Simulation summary

1. the gas-phase dissociative ionization e⁻ + SiHFBr → SiHBr + F⁺ + 2 e⁻: CCSD(T)//ωB97X-D3(BJ) (remark: not checked against measurements) thermochemical threshold energy at 0 K 22.38 eV
2. a rearranged form of bare C54-TiSi2(001), after adsorbing 23.0 H per nm², 1.57 nm² cell: r²SCAN+rVV10 (remark: a rebuilt layer, which a real surface needn't reach) number of broken back bonds in the cell 24
3. gas-phase reaction ReO3Et → ReO3H + C2H4: transition-state theory on ωB97M-V//PBE0-D3(BJ) (remark: not checked against measurements) log10 of the high-pressure rate constant in s⁻¹ (200 °C) -16.9, log10 of the high-pressure rate constant in s⁻¹ (300 °C) -11.8, log10 of the high-pressure rate constant in s⁻¹ (400 °C) -8.1
4. melt-quenched amorphous InGaZnO4 (quench rate 270 K/ps), Zn atom (bonded to 4 O at 1.91 to 2.06 Å), pristine, quenched model 8: r2SCAN meta-GGA (remark: such values missed their lab check; a learned potential made the glass) quadrupole coupling C_Q of ⁶⁷Zn -22.9 MHz, field-gradient asymmetry η 0.86
5. gaseous SOF3⁺, cation of: trifluorooxosulfur: ωB97M-V//ωB97X-D3(BJ) ground-state spin multiplicity 1
6. a free-standing (001) film of 6 cation layers cut from polar orthorhombic (Pca21) Hf0.5Zr0.5O2, polar axis c, Hf and Zr in alternate planes, 1×2 cell, with 2 × (OH⁻ added on the positive face and H⁺ added on the negative face), doped with 2 N for O and 1 O vacancy per 53 Å² cell, dopants in the outermost cation layer at the polarization's positive face: one-shot HSE06 on r²SCAN+rVV10 orbitals and geometries (remark: not checked against measurements; includes a lasting rearrangement of the host; sensitive to the arrangement of H; the k-mesh can miss a band edge) ionisation energy (polarization's positive face) 7.54 eV, ionisation energy (polarization's negative face) 6.22 eV, electron affinity (polarization's positive face) 2.72 eV, electron affinity (polarization's negative face) 1.40 eV, calculated band gap (counting any surface states) 4.82 eV
7. the first transition state in the aqueous cleavage of the Si-O bond of Si(OH)3-OH by HF2⁻, 1 further explicit water, etchant at 1 mol/L, associative path; at this point: Si-F forms: ωB97M-V/SMD//B3LYP-D4 Si-O Wiberg bond order (bond to the leaving group) 0.63, intrinsic atomic orbital charge on the central Si 1.91 e, intrinsic atomic orbital charge on the leaving O -0.91 e, Si-F Wiberg bond order (forming bond) 0.25
8. As substituting for Si at the Σ5 (210)[001] symmetric tilt grain boundary in diamond-cubic Si, substituting for Si 0.8 Å from the boundary plane, charge +1, one solute atom per 0.99 nm²: r2SCAN meta-GGA (remark: not checked against measurements; no finite-size charge correction) segregation energy from a substitutional site in bulk Si (negative if bound) -0.14 eV
9. freestanding (110)-oriented monoclinic HfO2 (P21/c) thin film with a thickness of 8 cation layers, adsorbate density 1 HCl/38 Å² on each face: one-shot HSE06 on r²SCAN+rVV10 orbitals and geometries (remark: not checked against measurements; sensitive to the arrangement of H; the k-mesh can miss a band edge) electron affinity (from the bulk band edge, mean of both faces) 3.17 eV
10. an interstitial O2 molecule in amorphous In-Zn oxide (In:Zn = 2:1), at a site beside a void where it rests at charge 0 as a triplet O2 molecule, with O bonded to no metal, and O bonded to Zn at 2.27 Å, Zn at 2.45 Å: HSE06 (relaxed in HSE06) (remark: a learned potential made the glass; not checked against measurements, and a related check on crystals missed; one site in one model) effective correlation energy U 0.03 eV
11. clean Cu(111), bis(cyclopentadienyl)cobalt adsorbed on a full inhibitor layer of aniline (bound by aniline → C6H6N* + ½ H2; 5.4 per nm²), less one molecule per cell,, 1.48 nm² periodic slab model: transition-state theory on optB88-vdW//r²SCAN+rVV10 (remark: not checked against measurements; with estimated vibrations) Arrhenius activation energy of molecular desorption (250 °C) 0.84 eV, log10 of the rate constant of molecular desorption in s⁻¹ (150 °C) 6.4, log10 of the rate constant of molecular desorption in s⁻¹ (250 °C) 8.3, log10 of the rate constant of molecular desorption in s⁻¹ (350 °C) 9.6
12. wurtzite GaN with Zn on 8.33% of the cation sites and O on 8.33% of the anion sites, zero stress, one Ga44Zn4N44O4 special quasirandom structure (SQS): r²SCAN+rVV10 mean Born effective charge of O (perpendicular to c) -2.56 e, mean Born effective charge of O (along c) -2.66 e
13. α-aluminum oxide in R-3c, point defect V_Al, charge +3, spin 2, about C1 symmetry, nucleus: Al with 6 O at 1.82 to 1.94 Å, 1.9 Å from the atom with the most spin: PBEsol on HSE06 geometries (remark: a lower, rearranged state exists; the state is in doubt; the ground state is unsure) quadrupole coupling eQVzz/h of ²⁷Al -2.86 MHz, net spin on the atom (in its Voronoi cell) -0.006 electrons
14. nickel monoaluminide (NiAl) in Pm-3m, point defect In_Al, Δμi ≤ 0 and vacancy E_f ≥ 0 as the only bounds on the rich limits, no limits from other compounds: RPBE on r²SCAN geometries (remark: not checked against measurements) solution energy (Ni-rich, In from bulk In) 0.35 eV, solution energy (Al-rich, In from bulk In) 1.39 eV
15. added oxygen atom in amorphous Ti37Al27C36, mean of the supercells, without zero-point correction: RPBE on rescaled r²SCAN geometries (remark: not checked against measurements; for H in metallic glasses such barriers are mostly above the measured ones; a learned potential made the glass) activation energy of permeation (per atom, from triplet O2 gas) -2.55 eV
16. Al(111) + 4.8 S/nm² (adsorbed on the bare surface), reaction 1/2 S2(g) → S(surface), in-plane supercell area: 0.83 nm2: RPBE//r²SCAN+rVV10 (remark: r2SCAN+rVV10 missed its lab check) mean reaction energy (from zero up to this coverage) -2.08 eV, mean reaction energy (from 3.6 per nm² up to this coverage) -1.74 eV
17. monoclinic (P21/c) ZrO2 with La on 12.5% of the cation sites and compensating vacancies on 3.12% of the O sites, with the dopants clustered on neighbouring sites, Zr28La4O62 cell at its equilibrium lattice parameters: r²SCAN+rVV10 (remark: a more distorted form of the stress-free monoclinic phase is lower) effective coordination number of La 6.3, mean bond length of La 2.403 Å, effective coordination number of Zr 6.3, mean bond length of Zr 2.132 Å, effective coordination number of O 3.2, mean bond length of O 2.146 Å
18. molybdenum (110) surface with a half-monolayer (2×1) oxygen overlayer in threefold hollow sites, after adsorption of 21.5 fluorine atoms per square nanometer, removal of one surface atom as MoF(g), in-plane supercell area: 1.12 nm2: r²SCAN+rVV10 (remark: not checked against measurements; a rebuilt layer, which a real surface needn't reach; an upper bound) removal energy (at the easiest site found, with any ligands taken from the surface) 5.64 eV
19. the 180° domain wall on (100) in polar orthorhombic (Pca21) Hf0.5Zr0.5O2, with the tetragonal pattern kept and the polar layers in register, cations ordered in planes that alternate along c: r²SCAN+rVV10 (remark: not checked against measurements) change in polarization across the wall (with oxygen staying in its cation tetrahedron) 107.8 μC/cm², expansion across the wall 2 pm
20. an adlayer of C2H5 on Co(0001), 0.85 nm² cell: rev-vdW-DF2 work function (4.7 per nm²) 3.58 eV, mean Bader charge per adsorbate (4.7 per nm²) -0.38 e, work function (5.9 per nm²) 3.51 eV, mean Bader charge per adsorbate (5.9 per nm²) -0.38 e, work function (8.2 per nm²) 3.52 eV, mean Bader charge per adsorbate (8.2 per nm²) -0.35 e
21. Si adatom on Si-terminated W5Si3-type W5Si3(100), bulk-terminated, minimum-surface-energy termination: DFT (PBEsol) (remark: the same calculation in r2SCAN missed its lab check on pure metals' adatoms) migration barrier (along [001]) 0.78 eV, activation energy of diffusion, formation plus migration (along [001], stoichiometric crystal at 300 °C) 1.34 eV
22. rutile (titania), V_Ti–H_i complex, net charge -3 e: r2SCAN meta-GGA (remark: such values missed their lab check) initial-state O 1s binding-energy shift from the perfect crystal (one atom 1.5 Å from the defect's centre) 0.17 eV, initial-state O 1s binding-energy shift from the perfect crystal (one atom 2.1 Å from the defect's centre, the lower in value of 2 sorts there) -0.32 eV, initial-state O 1s binding-energy shift from the perfect crystal (mean over 2 atoms 2.1 Å from the defect's centre, the higher in value of 2 sorts there) -0.12 eV, initial-state O 1s binding-energy shift from the perfect crystal (one atom 2.3 Å from the defect's centre) -0.24 eV, initial-state O 1s binding-energy shift from the perfect crystal (one atom 2.7 Å from the defect's centre) -0.33 eV, initial-state O 1s binding-energy shift from the perfect crystal (mean over 2 atoms 3.1 Å from the defect's centre) 0.06 eV
23. m-zirconium dioxide, point defect Cu_Zr, charge +1, spin 1, about C1 symmetry, nucleus: O with 1 Cu at 1.84 Å and 2 Zr at 2.36 to 2.44 Å, with the most spin: r²SCAN on HSE06 geometries (remark: a lower, rearranged state exists) quadrupole coupling eQVzz/h of ¹⁷O -9.91 MHz, net spin on the atom (in its Voronoi cell) 0.791 electrons
24. HfO2 in the antipolar Pbca structure, dual-substituted on the cation sublattice with 12.5% La and 12.5% Nb, zero stress, one Hf24La4Nb4O64 special quasirandom structure (SQS): DFT-LDA (remark: not checked against measurements) shortest edge of the pseudocubic cell 5.020 Å, middle edge of the pseudocubic cell 5.066 Å, longest edge of the pseudocubic cell 5.216 Å